Within HISS, Cl occupying the oxygen site in amorphous 1:1:2 In-Ga-Zn oxide (parent site O, CN = 4: Zn (1.97 Å), In (2.12, 2.17, 2.30 Å)) (remark: a learned potential made the glass; not checked against measurements; one site in one model; includes a lasting rearrangement of the glass) is found to have a reaction energy of filling the O vacancy (negative if favourable) (from ½Cl2, charge 0 when empty and +1 when filled, Fermi level at the conduction band minimum) of -1.38 eV and a reaction energy of filling the O vacancy (negative if favourable) (from ½Cl2, charge +2 when empty and +1 when filled, Fermi level at the conduction band minimum) of -1.80 eV.

Within HSE06, Cl on O's site in amorphous In-Zn oxide (In:Zn = 2:1) (at an O site originally bonded to In at 2.10 Å, In at 2.18 Å, In at 2.26 Å, In at 2.26 Å) (remark: a learned potential made the glass; not checked against measurements; one site in one model) is found to have a reaction energy of filling the O vacancy (negative if favourable) (from ½Cl2, charge 0 when empty and +1 when filled, Fermi level at the conduction band minimum) of -2.46 eV and a reaction energy of filling the O vacancy (negative if favourable) (from ½Cl2, charge +2 when empty and +1 when filled, Fermi level at the conduction band minimum) of -1.69 eV.

N on O's site in amorphous InGaZnO4 (at an O site originally bonded to Ga at 1.86 Å, Zn at 1.97 Å, In at 2.21 Å) was studied in HSE06 (relaxed in HSE06) (remark: a learned potential made the glass; not checked against measurements, and a related check on crystals missed; one site in one model), where its reaction energy of filling the O vacancy (negative if favourable) (from ½N2, charge 0 when empty and -1 when filled, Fermi level at the conduction band minimum) equals -0.11 eV and its reaction energy of filling the O vacancy (negative if favourable) (from ½N2, charge +2 when empty and -1 when filled, Fermi level at the conduction band minimum) equals -0.33 eV.

Within r2SCAN, N occupying the oxygen site in a-In₂O₃ (on a fourfold-coordinated O site with In neighbors at 2.10, 2.18, 2.21 and 2.22 Å in the defect-free host) (remark: a learned potential made the glass; not checked against measurements, and a related check on crystals missed; one site in one model) is found to have a reaction energy of filling the O vacancy (negative if favourable) (from ½N2, charge +2 when empty and -1 when filled, Fermi level at the conduction band minimum) of 2.95 eV.

Within r2SCAN, N occupying the oxygen site in amorphous 3:2:1 In-Ga-Zn oxide (where the removed O had bonds to Ga (1.88 Å), Zn (1.98 Å) and In (2.36 and 2.58 Å)) (remark: a learned potential made the glass; not checked against measurements, and a related check on crystals missed; one site in one model) is found to have a reaction energy of filling the O vacancy (negative if favourable) (from ½N2, charge 0 when empty and -1 when filled, Fermi level at the conduction band minimum) of -0.68 eV and a reaction energy of filling the O vacancy (negative if favourable) (from ½N2, charge +2 when empty and -1 when filled, Fermi level at the conduction band minimum) of -0.34 eV.

fluorine substituting for oxygen in amorphous indium gallium oxide with In:Ga = 1:2 (O site originally coordinated by two Ga at 1.81 and 1.86 Å and one In at 2.06 Å) was studied in DD-PBE0 (remark: a learned potential made the glass; not checked against measurements; one site in one model), where its reaction energy of filling the O vacancy (negative if favourable) (from ½F2, charge 0 when empty and +1 when filled, Fermi level at the conduction band minimum) equals -3.31 eV and its reaction energy of filling the O vacancy (negative if favourable) (from ½F2, charge +2 when empty and +1 when filled, Fermi level at the conduction band minimum) equals -5.25 eV.

N occupying the oxygen site in amorphous 2:1:2 In-Ga-Zn oxide (where the removed O had bonds to Zn (1.88 Å), Ga (2.07 Å) and In (2.16 and 2.34 Å)) was studied in DD-PBE0 (remark: a learned potential made the glass; not checked against measurements, and a related check on crystals missed; one site in one model), where its reaction energy of filling the O vacancy (negative if favourable) (from ½N2, charge 0 when empty and -1 when filled, Fermi level at the conduction band minimum) equals -0.10 eV and its reaction energy of filling the O vacancy (negative if favourable) (from ½N2, charge +2 when empty and -1 when filled, Fermi level at the conduction band minimum) equals -0.11 eV.